Computed values

| formula | space group | system | method | remark | result |
|---|---|---|---|---|---|
| near-interface Al_Si in SiO2/4H-SiC (polar faces) | - | 1.4 Å into the 4H-SiC from interface 2, the C face, (000-1), of 4H-SiC against SiO2, at a site bonded to 4 C, Fermi level at the VBM of 4H-SiC, against fcc Al and Si | DFT (r2SCAN) | one site in one model; not checked against measurements | E^f (q = 0) 1.56 eV; E^f (q = -1) 2.17 eV |
| shorted metal-ferroelectric-metal structure of Pca2_1 Hf0.5Zr0.5O2(001) with W(110) as top and bottom electrodes | - | 8 cation planes, ordered alloy, bcc W in-plane strained to the film, abrupt interfaces and one domain, polarization from a cubic fluorite reference pointing toward the top interface, single O atom inserted between cation planes 2 and 3 from the bottom, one per 79 Å², neutral | r²SCAN+rVV10 | not checked against measurements; the added atom left the layer that it was put in | post-relaxation distance from the extra O to its nearest Zr 2.07 Å; distance from the added O to the nearest O (after relaxation) 2.25 Å; post-relaxation distance from the extra O to its nearest Hf 2.04 Å |
| amorphous SiO2 slab bearing 4.1 OH per square nanometer of surface | - | band of the rock of CH3 bonded to Si (the 2nd highest in wavenumber of 3 such; one mode per cell) at the reacting site after the step O-H* + O-SiMe2(NMe2)* → (O)2SiMe2* + HNMe2 (earlier: SiMe2(NMe2)2 binds at O-H and loses NMe2 as HNMe2), supercell cross-section 1.5 nm² | DFT-PBEsol | not checked against measurements; one small patch, and a learned potential made the glass; the product may have lower forms; rough, from few k-points | per-cell infrared absorption intensity summed over x and y in the surface plane 2.7 km/mol |
| w-ZnO with 4.17% Hf and 4.17% compensating vacancies on the cation sublattice | - | zero external stress, single Zn44Hf2O48 SQS cell, concerted ferroelectric switching via layered hexagonal geometry | r²SCAN+rVV10 | this method missed its lab check; real films switch at far lower fields | intrinsic coercive field for forward switching, from the steepest slope of the energy path 11.2 MV/cm; Ec (intrinsic, max. path slope, backward) 10.4 MV/cm |
| the reaction CH3CH* → CH3* + CH* on Mo/Si-terminated tetragonal MoSi2(110) | - | - | harmonic transition-state theory on RPBE//rev-vdW-DF2 | - | decadic logarithm of the forward rate coefficient in s⁻¹ at 200 °C 3.0; decadic logarithm of the forward rate coefficient in s⁻¹ at 300 °C 4.7; decadic logarithm of the forward rate coefficient in s⁻¹ at 400 °C 6.0; log10 kb (s⁻¹ per site, unit coverages) at 300 °C 2.0 |
| LaAlO3 with an amorphous structure | - | reaction La-O + H2 → La-H + H-O of one molecule with one La-O bond, at a representative 2.5 Å La–O bond, with the attacked La coordinated by 8 O, and the leaving O by 1 Al and 3 La at 92°, 98° and 104° to that bond | rev-vdW-DF2 on r²SCAN+rVV10 geometries | barely checked against measurements; a learned potential made the glass; other bonds change too; probably about 0.2 eV too low, to judge by coupled cluster on molecules; the search is unsure in glasses with a metal; leaves out any barrier to the bond's final parting; includes a lasting rearrangement of the glass | transition-state energy relative to the gas-phase molecule and pristine glass 1.79 eV |
| AlN | - | B_Al-Vac_N, charge +2, spin 1/2, about Cs symmetry, nucleus: N with 4 Al at 1.83 to 1.93 Å, 3.12 Å from the atom with the most spin, mean of 2 alike | hybrid DFT (HSE06) | - | ¹⁴N isotropic hyperfine coupling constant 4.97 MHz; ¹⁴N dipolar HFCC A_dip (A∥ = A_iso + 2A_dip) 1.36 MHz; ¹⁴N nuclear quadrupole coupling constant 0.39 MHz; η_EFG 0.60; net spin within the atom's Voronoi cell 0.026 electrons; s contribution to the site's PAW-sphere spin magnetisation 0.002 electrons |
| free-standing (100) slab of tetragonal (P42/nmc) Hf0.5Zr0.5O2 with 8 cation layers | - | hkl referred to a 3.6×3.6×5.2 Å cell, Hf/Zr alternating planes, each face with 1 × (2 N for 3 O) per 37 Å² | r²SCAN+rVV10 | not checked against measurements | total energy of the corresponding bulk phase relative to the bulk m-phase (P21/c) 94.5 meV per cation |
| surface-hydroxylated α-Al2O3(0001) with bridge-bonded OH at an areal density of 15.3 nm⁻² | - | band of the O-H stretch of weakly hydrogen-bonded OH bonded to two Al (one mode per cell) at the reacting site after the step O-MoCl4* + H2O → O-MoCl3(OH)* + HCl (earlier: MoCl5 binds at O-H and loses Cl as HCl), supercell cross-section 1.4 nm² | rev-vdW-DF2 | the product may have lower forms | average length of the stretching bonds 0.971 Å |
| Si | Fd-3m | substitutional Be on the Si site at the Lomer dislocation core, Burgers vector 1/2⟨110⟩, line along ⟨110⟩, glide plane (001), core structure: 5/7 ring, one defect per 15.4 Å of line | DFT (r2SCAN) | this method missed its lab check; the crystal between the cell's cores is strongly sheared | binding energy to the dislocation in charge state -2 (positive = attractive) 0.62 eV; binding energy to the dislocation in charge state 0 (positive = attractive) 0.81 eV |
| GaAs | - | Fe_i center, charge +2, spin 2, about C3v symmetry, nucleus: Fe with 4 As at 2.48 to 2.61 Å and 6 Ga at 2.86 to 3.00 Å, part of the defect and with the most spin | DD-PBE0 on HSE06 geometries | - | net spin within the atom's Voronoi cell 3.146 electrons |
| aqueous reaction Si(NH2)2(OH)-N(SiH3)2 + F⁻ + NH4⁺ (Si–N cleavage, silicon nitride cluster model) | - | 3 extra explicit H2O, [preassociated etchant] = 1 M, associative mechanism | r²SCAN-D4/SMD//B3LYP-D4 | this method missed its lab check; the change with temperature is unreliable; probably overstates the barrier, as another protonated group would leave first; ωB97M-V's Si-N barriers are far below those from measured etch rates | common logarithm of the transition-state theory (TST) rate per bond per second with 1 molar pre-associated etchant at 80 °C 3.3 |